Within PBEsol ΔSCF on r²SCAN+rVV10 geometries, an O atom (bonded to H and Si, and to Hf of the surface; donating an H bond to O) of intact adsorbed SiMe3(OH) on hydroxylated monoclinic HfO2(-111) surface (2.3 terminal OH/nm², 2.3 bridging OH/nm²) (surface concentration Γ = 0.76 nm⁻²) (remark: its lab check passed, but had no case like this) is found to have a core-level O 1s binding energy (from the vacuum level of the adsorbate-free surface, calibrated to one measured line) of 537.11 eV and a core-level O 1s binding-energy shift (relative to the substrate's own line) of 1.76 eV.